First-principles data

When Ag2Ta4O11 (R-3c) is calculated with r²SCAN, the compression modulus is 187 GPa.
When cubic AgBa<sub>4</sub> (Pm-3m) is calculated with r²SCAN, the ⟨q<sub>Bader</sub>⟩(Ba) is 0.43 e and the ⟨q<sub>Bader</sub>⟩(Ag) is -1.72 e.
We ran r²SCAN on AcAlRuO6 (P-31c) and found that its average spin moment per Ru atom including induced moments is 1.92 μ_B.
When monoclinic O<sub>13</sub>P<sub>4</sub>Sb<sub>2</sub> (C2/c) is calculated with r2SCAN+rVV10, the 2p-projected electron count per O site in the occupied bands is 5.0 and the occupied O 2p band center relative to the valence band maximum is -3.43 eV.
We ran r2SCAN+rVV10 on orthorhombic BiCa<sub>2</sub>Ge<sub>2</sub> (Cmmm) and found that its bare intraband plasma frequency ħω_p is 4.37 eV, its minimum Drude plasma frequency over polarization directions is 4.11 eV, its position of the lowest plasmon resonance is 13.64 eV, its absorptance averaged over the solar spectrum in the opaque limit is 50 %, its VLT (10 nm film) is 33 % and its hyperbolic bandwidth is 0.00 eV.
When ReOBr4 (I4/m) is calculated with r2SCAN+rVV10, the calculated insulating-spin bandgap is 0.80 eV.
We ran r²SCAN on hexagonal InPtU (P-62m) and found that its V<sub>zz</sub> at the In nucleus is 5.48 ×10²¹ V/m², its electric field gradient asymmetry η at the indium nucleus is 0.74, its modulus of the indium nuclear quadrupole coupling e²Qq/h is 102 MHz and its highest pure quadrupole resonance frequency of indium is 16.3 MHz.
We ran r²SCAN on hexagonal Cr<sub>3</sub>Ge<sub>2</sub>Zr (P6<sub>3</sub>/mmc) and found that its CIELAB lightness L* is 77, its CIELAB a* is 3, its CIELAB yellow-blue coordinate b* is 2 and its CIELAB chroma is 4.